Simulation summary

Cd5ZnS4Te2 [P3m1] by PET-MAD-S 1.6+D3(BJ) (machine-learned potential) (remark: without LO-TO splitting) → highest Γ-point phonon frequency 323 cm^-1
HfPdCuIn [F-43m] by LAK → density of states N(E) averaged over approximately EF ± 0.2 eV 0.367 states/eV per atom, average vF 5.387 10⁵ m/s
petzite Ag3AuTe2 by r²SCAN → ΔEf -0.1 eV atom⁻¹
CuMo8 [I4/mmm], +1% uniaxial deformation along [110] by r²SCAN → average volume per atom 15 Å^3/atom
V2Pt3 [Immm], -3% biaxial strain in the (100) plane by r²SCAN → density of states N(E) averaged over approximately EF ± 0.2 eV 0.814 states/eV per atom, strain-induced change in total energy 47.14 meV/atom, average in-plane stress (σxx + σyy)/2 (tensile > 0) -17.72 GPa
CuV2O6 [P-1] by GGA-PBEsol → computed energy band gap 0.5 eV
Ba3ZnP2O [P4/mmm] by HSE → computed Eg^dir 1.267 eV, direction-averaged hole mass mh (harmonic mean) 0.377 mₑ
VNiSi3 [P2/m] by GGA-PBEsol → average volume per atom 14 Å^3/atom
In6MoO12 [R-3] by r²SCAN → average volume per atom 12 Å^3/atom
L12 ScIr3 [Pm-3m] by GGA-PBEsol → K0 273 GPa
ScInGa2O6 [Imm2] by r²SCAN → average volume per atom 11 Å^3/atom
CrNiF6 [R-3], -2% (0001) biaxial strain by r²SCAN0 → computed Eg^dir 3.799 eV, largest single-site spin moment (m_max) 1.832 μB, strain-induced change in total energy 1.408 meV/atom, average in-plane stress (σxx + σyy)/2 (tensile > 0) -1.029 GPa
Be8CoIrAl2 [P-4m2], -0.5% uniaxial deformation along [100] by r²SCAN (remark: doubtful) → electron effective mass 0.37 mₑ
Al7P6Sb [Cm], pressure: 1 GPa by r²SCAN (remark: doubtful) → electron effective mass 0.32 mₑ
Zr2S [P6_3/mmc], pressure: 5 GPa by GGA-PBEsol → computed energy band gap 0.0 eV
AuSbAs [P2_13], pressure: 4 GPa by SCAN → density of states N(E) averaged over approximately EF ± 0.4 eV 0.371 states/eV per atom
GdAu2Ge2 [I4/mmm] by GGA-PBEsol → ρ_calc 11.84 g/cm³, nearest-neighbor distance averaged over all atoms 2.649 angstrom, unit cell dimension a 4.330 angstrom, c-axis length 10.42 angstrom, average Au-site bond length (4 nearest neighbors) 2.582 angstrom
MgCdZn4Se6 [P3m1] by GGA-PBEsol → direction-averaged hole mass mh (harmonic mean) 0.365 mₑ, G_VRH 21.68 GPa, VRH-averaged elastic modulus E 57.90 GPa, elastic constant C11 88.35 GPa, elastic constant C12 45.30 GPa
Ba2CdS3 [P-3m1] by r²SCAN → electron effective mass 0.32 mₑ
CaPdP [P6_3/mmc] by MACE-MPA-0 (machine-learned potential) → ΔEf -1.0 eV atom⁻¹
elemental sulfur [P3_221] by GW (G0W0 from r²SCAN) → computed energy band gap 4.1 eV; vs expt.: S (Fddd): band gap = 2.5 eV
V2MoCrN4 [P-6m2] by WC → density of states N(E) averaged over approximately EF ± 0.2 eV 0.497 states/eV per atom
PuMn2 [P63/mmc] by TASK (remark: doubtful: the cells may be in different spin or electronic states, so their differences needn't come from the stated change) → net spin moment 2.7 μB/atom
Rb4KNaSb2 [P-6m2] by HLE17 → electron effective mass 0.20 mₑ
CsBiSSe [R3m], +1.6% (0001) biaxial strain by r²SCAN+SOC → direction-averaged hole mass mh (harmonic mean) 0.901 mₑ, strain-induced change in total energy 3.109 meV/atom, average in-plane stress (σxx + σyy)/2 (tensile > 0) 0.937 GPa
ScInPbBr6 [P312] by GGA-PBEsol → ΔEf -1.3 eV atom⁻¹
CdMgSeTe [Pmn21], on the lattice of HgMgSeTe by r²SCAN → electron effective mass 0.16 mₑ
Ta4VC4 [I4/m] by MACE-MPA-0 (machine-learned potential) → average volume per atom 12 Å^3/atom
Fe5Ga2Al [I4/mmm], spins ferromagnetic by r²SCAN (remark: doubtful: it relaxed to a cell whose proportions differ from the given one's by over 8%) → average volume per atom 13 Å^3/atom
TaWMo2Se8 [P-6m2], (0001)-plane biaxial strain: +3%, cell clamped out of plane by r²SCAN+rVV10 → density of states N(E) averaged over approximately EF ± 0.4 eV 0.198 states/eV per atom, strain-induced change in total energy 25.22 meV/atom, average in-plane stress (σxx + σyy)/2 (tensile > 0) 6.170 GPa
aluminum orthoarsenate [Cmcm] by LDA (remark: doubtful) → direction-averaged hole mass mh (harmonic mean) 2.704 mₑ
Sr2CuSb2O8 [C2/m] by rSCAN (remark: doubtful: it includes the strain energy of another functional's geometry) → ΔEf -1.8 eV atom⁻¹